Calculated properties

When AgZn2AlO4 in I-42m is calculated with HSE06 hybrid DFT, the volume is 12.2 Å³/atom.
When GaAg2Rb2CsSeS3 in P2_1/c, monoclinic is calculated with r2SCAN+rVV10, the formation energy is -0.96 eV/atom.
We ran Boltzmann equation in PET-MAD, on a structure that the potential relaxed and DFT didn't on Cd2Cu3SbO6 in C2/m, monoclinic (temperature: 300, grain: 50) and found that its mean lattice thermal conductivity at 300 K by the Boltzmann equation in a learned potential is 5.07 W/(m K), its lattice thermal conductivity in its best direction at 300 K by the Boltzmann equation in a learned potential is 7.91 W/(m K), its lattice thermal conductivity in its worst direction at 300 K by the Boltzmann equation in a learned potential is 2.82 W/(m K), its ratio of the best direction's lattice thermal conductivity to the worst's at 300 K by the Boltzmann equation in a learned potential is 2.81, its mean lattice thermal conductivity with one isotope of each element at 300 K by the Boltzmann equation in a learned potential is 5.11 W/(m K) and its mean width of the phonons, as a share of their frequency, at 300 K by the Boltzmann equation in a learned potential is 3.00 %.
We ran r2SCAN meta-GGA on ZnFe in P4/mmm, tetragonal and found that its formation energy is -0.01 eV/atom.